Calculations on the Ru_Mo defect (site 1 of 2) in hexagonal molybdenum mononitride (space group P63/mmc, no. 194) (site fraction 1/16) with PBE yield a DOS within ~0.4 eV of EF of 0.453 states/eV per atom. Calculations on orthorhombic titanium trialuminide (space group Cmmm, no. 65) with revTPSS yield a DOS within ~0.4 eV of EF of 0.557 states/eV per atom. Calculations on hexagonal FeIn2MnO6 (space group P-6m2, no. 187) with PBE (remark: doubtful) yield a DOS within ~0.4 eV of EF of 0.210 states/eV per atom. With r²SCAN, we obtain for a neutral Ni vacancy in PdNiSi2 (space group Pmn21) (32-atom cell) a DOS within ~0.4 eV of EF of 0.277 states/eV per atom. With PBEsol, we obtain for the V_Zr^× defect (5-fold site) in orthorhombic N5Nb5TaZr2 (space group Pmm2, no. 25) (26 atoms/cell) a DOS within ~0.4 eV of EF of 0.564 states/eV per atom. With PBEsol, we obtain for Sn4Ge5Si5 (space group P1) a DOS within ~0.4 eV of EF of 0.051 states/eV per atom. Calculations on the Ag_Cu defect (next to 3 Co and 9 Cu) in trigonal CoCu (space group P-3m1, no. 164) (Ag doping level: 8.33%) with PBE yield a DOS within ~0.4 eV of EF of 0.777 states/eV per atom, a spin polarization near the Fermi level of -55.48 %, a total spin moment ms of the cell of 20.04 μB and a maximum local spin moment of 1.767 μB. Calculations on the C_P defect in rhombohedral Ga2NP (space group R3m, no. 160) (site fraction 1/7) with PBEsol yield a DOS within ~0.4 eV of EF of 0.108 states/eV per atom.